r2SCAN meta-GGA gives TiCu4Al3 [P4/mmm] a formation enthalpy of -0.19 eV/atom.